Calculated properties

r2SCAN gives Ga3AuLa2 (Pmm2, orthorhombic) an interband ε2 (0.5 eV) of 56, an interband ε2 (0.75 eV) of 44, an interband ε2 (1 eV) of 31, an interband ε2 (1.25 eV) of 26, an interband ε2 (1.5 eV) of 14 and an interband ε2 (2 eV) of 13.